Task: estimate the LAK ΔSCF on r2SCAN geometries result for a Hf atom (bonded to 6 O at 2.06 to 2.33 Å and 1 N at 2.44 Å; 3.4 Å from the defect's centre; 3.4 Å into the amorphous HfO2 from the electrode's outer plane) at C on O's site (in the electrode's outer plane) in a stack of TiN(001)/a-HfO<sub>2</sub>/TiN(001) stack with 5.2 extra O atoms per nm² (remark: atoms' shifts narrowly missed their lab check; one small model of the interface; the stack has a lower, rebuilt form; includes a wider rearrangement of the stack; atoms move off their sites; the oxide's binding energies are probably too high).
Answer: difference of the Hf 4f binding energy from that of gaseous HfF4 (the solid's counted from the Fermi level, and the gas's from the vacuum level) -8.14 eV